formula	symmetry	system	functional	remark	result
Ga$_{3}$Te$_{2}$Se	-	two-dimensional (2D) nanosheet, isotropic in-plane strain of +1.5%	PET-OMAD-S+D3(BJ) (machine-learned potential)	-	strain energy 2.929 meV atom⁻¹; average in-plane stress σ$_{2D}$ (+ tensile, − compressive) 0.809 N/m
WMoCuAl$_{5}$	P4/mmm	ε$_{biax}$ = +1.6% in the (001) plane	PW91	doubtful	DOS near E$_{F}$ (about ±0.2 eV) 0.138 states/eV per atom
ordered Sc$_{0.4}$In$_{0.2}$Al$_{0.4}$N	C2/m	ε$_{biax}$ = -0.5% in the (010) plane	PET-OMat-S (machine-learned potential)	-	strain energy 0.753 meV atom⁻¹; average in-plane stress (σ$_{xx}$ + σ$_{yy}$)/2 (tensile > 0) -2.242 GPa
NaGaSi$_{2}$O$_{6}$	C2/c	+2.25% strain applied along the [100] axis	PBE	-	strain energy 2.210 meV atom⁻¹; uniaxial stress (+ tensile, − compressive) 3.032 GPa